Calculated properties

WMoRuIr5 (Pmm2) | PET-OMAD-S (machine-learned potential) | incompressibility: 339 GPa
BaMgCo5P2 (P4/mmm) | MACE-MPA-0 (machine-learned potential) | incompressibility: 97 GPa
IrPtNi2Al4 (I4mm) | DFT-r2SCAN | incompressibility: 197 GPa
RuPt8 (I4/mmm) | MACE-MPA-0 (machine-learned potential) | incompressibility: 256 GPa
zinc hydride (Pbcn) | DFT-PBEsol | incompressibility: 74 GPa
Al2SnS (I-42d) | SevenNet-0 (machine-learned potential) | incompressibility: 61 GPa
MgLi2SiS4 (I-42m) | PET-OMat-S (machine-learned potential) | incompressibility: 44 GPa
Ta4Ir (I4/m) | DFT-PBEsol | incompressibility: 244 GPa